{"compound": "Ti2RhAl", "space_group": "I4/mmm", "method": "DFT-r2SCAN", "magnetization M [μ_B/atom]": 0.0}
{"compound": "PdGeRuO6", "space_group": "P42nm, No. 102", "method": "DFT-r2SCAN", "magnetization M [μ_B/atom]": 0.0}
{"compound": "K2NiVS4", "space_group": "Fddd, No. 70", "method": "r2SCAN+rVV10", "magnetization M [μ_B/atom]": 0.0}
{"compound": "La4Rh7P6", "space_group": "Im-3m, No. 229", "method": "DFT-r2SCAN", "magnetization M [μ_B/atom]": 0.0}
{"compound": "Cu2SnF8", "space_group": "C2/m, No. 12", "method": "r2SCAN+U", "magnetization M [μ_B/atom]": 0.0}
{"compound": "Ca2Y3NpN6", "space_group": "C2/m, No. 12", "method": "DFT-r2SCAN", "magnetization M [μ_B/atom]": 0.0}
{"compound": "Ag2Cu2TeO6", "space_group": "C2/m, No. 12", "method": "DFT-r2SCAN", "magnetization M [μ_B/atom]": 0.0}
{"compound": "Sc2Ni2Rh4B", "space_group": "I4/mmm, No. 139", "method": "DFT-r2SCAN", "magnetization M [μ_B/atom]": 0.2}
{"compound": "CrPt6Cu5", "space_group": "Immm, No. 71", "method": "DFT-r2SCAN", "magnetization M [μ_B/atom]": 0.0}
{"compound": "Zr4Co3Rh", "space_group": "Pm, No. 6", "method": "DFT-r2SCAN", "magnetization M [μ_B/atom]": 0.0}
{"compound": "CuGeTeO6", "space_group": "C2/c, No. 15", "method": "DFT-r2SCAN", "magnetization M [μ_B/atom]": 0.0}
{"compound": "Ag3FeF8", "space_group": "P1, No. 1", "method": "r2SCAN+U", "magnetization M [μ_B/atom]": 0.0}
{"compound": "Tl2UPuBr8", "space_group": "P2/m, No. 10", "method": "r2SCAN+U", "magnetization M [μ_B/atom]": 0.0}
{"compound": "NaCuRhCl6", "space_group": "C2/c, No. 15", "method": "r2SCAN+U", "magnetization M [μ_B/atom]": 0.0}
{"compound": "FeNb3Se10", "space_group": "Pm, No. 6", "method": "r2SCAN+rVV10", "magnetization M [μ_B/atom]": 0.2}
{"compound": "Co2Ni13", "space_group": "P-1, No. 2", "method": "DFT-r2SCAN", "magnetization M [μ_B/atom]": 0.9}
{"compound": "CoAu6Zn12", "space_group": "R-3m", "method": "DFT-r2SCAN", "magnetization M [μ_B/atom]": 0.0}
{"compound": "C6H16Cl6N4O4Re", "space_group": "P-1, No. 2", "method": "r2SCAN+rVV10", "magnetization M [μ_B/atom]": 0.1}
{"compound": "CrRhO4", "space_group": "Cmmm", "method": "r2SCAN+U", "magnetization M [μ_B/atom]": 0.2}
{"compound": "ordered Zr0.25Ti0.75", "space_group": "Pmmn, No. 59", "method": "DFT-r2SCAN", "magnetization M [μ_B/atom]": 0.0}
{"compound": "Gd2ZrO5", "space_group": "Cmcm, No. 63", "method": "DFT-r2SCAN", "magnetization M [μ_B/atom]": 0.0}
{"compound": "AcRh2O6", "space_group": "P-31m, No. 162", "method": "DFT-r2SCAN", "magnetization M [μ_B/atom]": 0.0}
{"compound": "Gd3MgO", "space_group": "Pm-3m, No. 221", "method": "DFT-r2SCAN", "magnetization M [μ_B/atom]": 0.0}
{"compound": "BaFe2AsP", "space_group": "I4mm", "method": "DFT-r2SCAN", "magnetization M [μ_B/atom]": 0.0}
{"compound": "FeRh3Ir", "space_group": "P21/m, No. 11", "method": "DFT-r2SCAN", "magnetization M [μ_B/atom]": 0.0}
{"compound": "vanadium(II) phosphate", "space_group": "P-1, No. 2", "method": "r2SCAN+U", "magnetization M [μ_B/atom]": 0.0}
{"compound": "CsIrTeO6", "space_group": "Imma", "method": "DFT-r2SCAN", "magnetization M [μ_B/atom]": 0.0}
{"compound": "LaMn2B6", "space_group": "Immm", "method": "DFT-r2SCAN", "magnetization M [μ_B/atom]": 0.0}
{"compound": "La2ZnIrO6", "space_group": "R-3, No. 148", "method": "DFT-r2SCAN", "magnetization M [μ_B/atom]": 0.1}
{"compound": "CdFe2I8", "space_group": "C2/m, No. 12", "method": "r2SCAN+U+rVV10", "magnetization M [μ_B/atom]": 0.0}
{"compound": "BaFe2(PO4)2", "space_group": "P1, No. 1", "method": "r2SCAN+U", "magnetization M [μ_B/atom]": 0.0}
{"compound": "Rb2TlPuO6", "space_group": "I4/mmm, No. 139", "method": "DFT-r2SCAN", "magnetization M [μ_B/atom]": 0.0}